DFT results

Q: What does r2SCAN meta-GGA give for the SrBaPBr (11-20) surface [R3m] (film thickness 9.0 Å)?
A: The CBM depth below vacuum is 1.75 eV.

Q: What does DFT-LDA give for Fe substituting for Ni (site 3 of 5) in TaMn3Ni12 [P4/mmm] (8.33% Fe)?
A: The density of electronic states g(E) within roughly 0.4 eV on either side of the Fermi level is 1.077 states/eV per atom, the spin polarization P close to the Fermi level is 24.96 %, the net spin magnetic moment per cell is 12.98 Bohr magnetons and the highest spin moment of any atom is 3.037 Bohr magnetons.

Q: What does DFT-LDA give for an In_Sn center (site 2 of 3) in Sn3GeSi6 [R3m] (on 1 of 12 sublattice sites) (remark: doubtful)?
A: The net spin magnetic moment per cell is 0.473 Bohr magnetons and the highest spin moment of any atom is 0.059 Bohr magnetons.

Task: estimate the r2SCAN meta-GGA result for Bi4O4TeS [Cmmm].
Answer: m_e* 0.18 m_0

Q: What does DFT (PBEsol) give for a Rb_Ba center in CuBa2N2 [I4/mmm] (on 1 of 10 sublattice sites)?
A: The substitution energy E_sub is 2.24 eV.

Q: What does DFT (PBEsol) give for the VZnLa2O6 (11-20) surface [R-3] (film thickness 8.4 Å)?
A: The E_surf is 0.94 J/m2.

Task: estimate the HISS result for the HgMnRb2Cl6 (100) surface [Fm-3m] (film thickness 10.8 Å) (remark: not the ground state).
Answer: highest spin moment of any atom 4.603 Bohr magnetons

Task: estimate the vdW-DF2 result for the Mo2FeKO8 (10-10) surface [P-3m1] (film thickness 4.9 Å) (remark: doubtful).
Answer: CBM depth below vacuum 5.21 eV

Q: What does rev-vdW-DF2 give for Mo2STeSe2 [Pm]?
A: The volume per atom is 21.2 Å3/atom.

Task: estimate the OFR2 result for SnVS2Se2 [P2/m].
Answer: density of electronic states g(E) within roughly 0.2 eV on either side of the Fermi level 0.585 states/eV per atom, spin polarization P close to the Fermi level 60.02 % and highest spin moment of any atom 1.052 Bohr magnetons

Q: What does HSE06 hybrid DFT give for the VTaHfC2 (11-20) surface [R3m] (film thickness 7.8 Å) (remark: doubtful: it includes the strain energy of another functional's geometry)?
A: The E_surf is 3.22 J/m2.

Task: estimate the r2SCAN meta-GGA result for the GaAu5Ba2 (100) surface [I4mm] (film thickness 13.0 Å) (remark: doubtful: the cells may differ in a second way, such as a distortion that only some of them made, so their differences needn't come from the stated change).
Answer: workfunction 3.83 eV

Q: What does optB88-vdW give for the Pt6ScMg8 (0001) surface [R-3] (film thickness 10.8 Å)?
A: The workfunction is 3.47 eV.

Task: estimate the optPBE-vdW result for Sb substituting for Cu in T′-La2CuO4 [I4/mmm] (1 in 5) (remark: doubtful: it includes the strain energy of another functional's geometry).
Answer: substitution energy E_sub -0.59 eV

Task: estimate the r²SCAN+rVV10 result for the (001) surface of Pt3AgCu8 [C2/m] (6.4 Å film) (remark: doubtful: the cells may differ in a second way, such as a distortion that only some of them made, so their differences needn't come from the stated change).
Answer: workfunction 5.12 eV

Task: estimate the r²SCAN+rVV10 result for GaYCl4 [C2/m].
Answer: bulk modulus B_0 16 GPa

Task: estimate the r2SCAN meta-GGA result for Al2MoTi [Imm2].
Answer: theoretical band gap 0.00 eV

Q: What does r2SCAN meta-GGA give for CuAu3 [Pmmm]?
A: The density of electronic states g(E) within roughly 0.2 eV on either side of the Fermi level is 0.266 states/eV per atom and the mean Fermi velocity ⟨v_F⟩ is 11.07 10⁵ m/s.

Task: estimate the BEEF-vdW result for the Co2IrTi3 (10-10) surface [P-3m1] (film thickness 3.7 Å).
Answer: theoretical band gap 0.00 eV

Task: estimate the r²SCAN+rVV10 result for PtZr2GeSi [C2/m].
Answer: formation energy -1.07 eV atom⁻¹

Q: What does DFT (PBEsol) give for Cu5Pd6Ta [Cmmm] (remark: without LO-TO splitting)?
A: The top zone-centre optical mode is 232 cm-1.

Task: estimate the HSE06 hybrid DFT result for a Te_S center (site 1 of 3) in a sheet of Pt2S3Se (5.56% Te substitution) (remark: doubtful).
Answer: CBM depth below vacuum 4.16 eV

Task: estimate the HSE06 hybrid DFT result for the CoRu2 (11-20) surface [P-6m2] (film thickness 4.0 Å).
Answer: density of electronic states g(E) within roughly 0.2 eV on either side of the Fermi level 0.392 states/eV per atom, spin polarization P close to the Fermi level 21.16 % and highest spin moment of any atom 2.232 Bohr magnetons

Task: estimate the rVV10 result for a neutral F_i center in In2BiSb3Te9 [P1] (30-atom supercell).
Answer: density of electronic states g(E) within roughly 0.4 eV on either side of the Fermi level 0.374 states/eV per atom

Task: estimate the HSEsol+SOC result for the Hg3S2Se (11-20) surface [P3m1] (film thickness 6.3 Å).
Answer: IP 6.01 eV

Task: estimate the r2SCAN meta-GGA result for a neutral Cu_i center in MnSb4Se7 [C2/m] (36-atom supercell) (remark: not the ground state).
Answer: largest atomic shift in the host crystal 0.454 Å

Task: estimate the WC result for a neutral Ga interstitial in GaBNP [P3m1] (36-atom cell, from the pure elements) (remark: doubtful: it includes the strain energy of another functional's geometry).
Answer: energy of formation 6.91 eV

Q: What does MGGAC give for Mo2WS5Te [Cm]?
A: The theoretical band gap is 1.03 eV.

Task: estimate the HSE06 hybrid DFT result for Li substituting for Cd in Ba2CdSb2 [Ibam] (10% Li).
Answer: theoretical largest spacing between adjacent energy levels near the Fermi level 0.787 eV and theoretical electronic gap between occupied and empty levels 0.000 eV

Q: What does TASK give for a Ta_V center in VFrN2 [Fd-3m] (on 1 of 8 sublattice sites)?
A: The theoretical largest spacing between adjacent energy levels near the Fermi level is 1.063 eV and the theoretical electronic gap between occupied and empty levels is 1.063 eV.

Task: estimate the HSE06 hybrid DFT result for a (010)-cut slab of Y6C2NTe3 (~11 Å slab cut parallel to {11-20} of the hexagonal parent structure, with S occupying the outermost Te sites).
Answer: theoretical band gap 0.00 eV

Q: What does DFT (PBEsol) give for the Pt2Ca2Ge (100) surface [Fdd2] (film thickness 4.9 Å)?
A: The density of electronic states g(E) within roughly 0.2 eV on either side of the Fermi level is 0.542 states/eV per atom.